Simulation summary

gas-phase protonolysis CpIn + PH₃ → In(PH₂) + CpH by ωB97M-V//ωB97X-D3(BJ) → Eckart tunneling factor at the highest transition state (100 °C) 3.4, Eckart tunneling factor at the highest transition state (200 °C) 2.1, Eckart tunneling factor at the highest transition state (300 °C) 1.6, Eckart tunneling factor at the highest transition state (400 °C) 1.4
gas-phase reaction GeH₃OCH₃ + CH₃OH → GeH₂(OCH₃)₂ + H₂ by ωB97M-V//ωB97X-D3(BJ) → Eckart tunneling factor at the highest transition state (100 °C) 3.2, Eckart tunneling factor at the highest transition state (200 °C) 2, Eckart tunneling factor at the highest transition state (300 °C) 1.6, Eckart tunneling factor at the highest transition state (400 °C) 1.4
the gas-phase protolysis Nb(OH)Cl4 + H2O → Nb(OH)2Cl3 + HCl by ωB97M-V//ωB97X-D3(BJ) → Eckart tunneling factor at the highest transition state (100 °C) 1.2, Eckart tunneling factor at the highest transition state (200 °C) 1.1, Eckart tunneling factor at the highest transition state (300 °C) 1.1, Eckart tunneling factor at the highest transition state (400 °C) 1.1
gas-phase reaction MoI₄ + CH₃OH → Mo(CH₃O)I₃ + HI by ωB97M-V//ωB97X-D3(BJ) → Eckart tunneling factor at the highest transition state (100 °C) 1.5, Eckart tunneling factor at the highest transition state (200 °C) 1.3, Eckart tunneling factor at the highest transition state (300 °C) 1.2, Eckart tunneling factor at the highest transition state (400 °C) 1.2
formation of SiHCl₂SiHCl₂ from SiHCl₃ and SiHCl via gas-phase insertion by ωB97M-V//ωB97X-D3(BJ) → Eckart tunneling factor at the highest transition state (100 °C) 1, Eckart tunneling factor at the highest transition state (200 °C) 1, Eckart tunneling factor at the highest transition state (300 °C) 1, Eckart tunneling factor at the highest transition state (400 °C) 1
bimolecular gas-phase exchange MoHCl₄ + SiH₄ → MoH₂Cl₃ + SiH₃Cl by ωB97M-V//ωB97X-D3(BJ) (ωB97X-V for some structures) → Eckart tunneling factor at the highest transition state (100 °C) 1, Eckart tunneling factor at the highest transition state (200 °C) 1, Eckart tunneling factor at the highest transition state (300 °C) 1, Eckart tunneling factor at the highest transition state (400 °C) 1
gas-phase reaction Hf(MeCp)2(CH3)2 + SiH(NH2)3 → HfH(MeCp)(CH3)2 + Si(NH2)3(cyclo[C(CH3)CHCHCHCH]), second reactant: a molecular model of a hydride on nitride; surface modeled: silicon nitride by ωB97M-V//ωB97X-D3(BJ) (remark: another of the model's groups binds in the highest saddle, which may lie too low) → Eckart tunneling factor at the highest transition state (100 °C) 1, Eckart tunneling factor at the highest transition state (200 °C) 1, Eckart tunneling factor at the highest transition state (300 °C) 1, Eckart tunneling factor at the highest transition state (400 °C) 1
gas-phase reaction Hf(CH3O)3Cp + SiH(OSiH3)3 → Hf(Si(OSiH3)3)(CH3O)3 + CpH, second reactant: a molecular model of a hydride; surface modeled: silica by ωB97M-V//ωB97X-D3(BJ) (remark: another of the model's groups binds in the highest saddle, which may lie too low) → Eckart tunneling factor at the highest transition state (100 °C) 1, Eckart tunneling factor at the highest transition state (200 °C) 1, Eckart tunneling factor at the highest transition state (300 °C) 1, Eckart tunneling factor at the highest transition state (400 °C) 1
the gas-phase protolysis MnCp2 + HCOOH → Mn(HCOO)Cp + CpH by ωB97M-V//ωB97X-D3(BJ) → Eckart tunneling factor at the highest transition state (100 °C) 1, Eckart tunneling factor at the highest transition state (200 °C) 1, Eckart tunneling factor at the highest transition state (300 °C) 1, Eckart tunneling factor at the highest transition state (400 °C) 1
the gas-phase protolysis Co(EtCp)2 + HI → Co(EtCp)I + EtCpH, EtCpH: 1-ethylcyclopentadiene by ωB97M-V//ωB97X-D3(BJ) → Eckart tunneling factor at the highest transition state (100 °C, quartet path) 1, Eckart tunneling factor at the highest transition state (200 °C, quartet path) 1, Eckart tunneling factor at the highest transition state (300 °C, quartet path) 1, Eckart tunneling factor at the highest transition state (400 °C, quartet path) 1
the gas-phase ligand exchange V(N(CH3)2)4 + AlH3 → VH(N(CH3)2)3 + AlH2(N(CH3)2) by ωB97M-V//ωB97X-D3(BJ) → Eckart tunneling factor at the highest transition state (100 °C) 1, Eckart tunneling factor at the highest transition state (200 °C) 1, Eckart tunneling factor at the highest transition state (300 °C) 1, Eckart tunneling factor at the highest transition state (400 °C) 1
the gas-phase insertion WO2Cl2 + GeH2 → WO2(GeH2Cl)Cl by ωB97M-V//ωB97X-D3(BJ) → Eckart tunneling factor at the highest transition state (100 °C) 1, Eckart tunneling factor at the highest transition state (200 °C) 1, Eckart tunneling factor at the highest transition state (300 °C) 1, Eckart tunneling factor at the highest transition state (400 °C) 1
gas-phase protolysis MoCp2Cl2 + HCOOH → Mo(HCOO)CpCl2 + CpH by ωB97M-V//ωB97X-D3(BJ) → Eckart tunneling factor at the highest transition state (100 °C, triplet path) 4.7, Eckart tunneling factor at the highest transition state (200 °C, triplet path) 2.4, Eckart tunneling factor at the highest transition state (300 °C, triplet path) 1.8, Eckart tunneling factor at the highest transition state (400 °C, triplet path) 1.5
gas-phase protolysis Mo((CH3)3CN)2Cl2 + HI → Mo((CH3)3CN)2ClI + HCl by ωB97M-V//ωB97X-D3(BJ) → Eckart tunneling factor at the highest transition state (100 °C) 1.2, Eckart tunneling factor at the highest transition state (200 °C) 1.1, Eckart tunneling factor at the highest transition state (300 °C) 1.1, Eckart tunneling factor at the highest transition state (400 °C) 1
the gas-phase abstraction CuCl + GeH3 → Cu + GeH3Cl by ωB97M-V//ωB97X-D3(BJ) → Eckart tunneling factor at the highest transition state (100 °C) 1, Eckart tunneling factor at the highest transition state (200 °C) 1, Eckart tunneling factor at the highest transition state (300 °C) 1, Eckart tunneling factor at the highest transition state (400 °C) 1
the gas-phase abstraction Ru(cod)(CO)3 + CH3 → Ru(cyclo[CH2CH2CHCHCH2CHCHCH])(CO)3 + CH4, cod: 1,5-cyclooctadiene by ωB97M-V//ωB97X-D3(BJ) → Eckart tunneling factor at the highest transition state (100 °C) 5.1, Eckart tunneling factor at the highest transition state (200 °C) 2.7, Eckart tunneling factor at the highest transition state (300 °C) 1.9, Eckart tunneling factor at the highest transition state (400 °C) 1.6